Simulation summary

PET-MAD-S 1.6 (machine-learned potential) run on Al1 Mo6 Sn1 (space group Pm-3) finished: formation energy from the elements = -0.10 eV/atom
PBE run on ZnAuInO4 (space group R3m) (remark: doubtful: it includes the strain energy of another functional's geometry) finished: formation energy from the elements = -0.77 eV/atom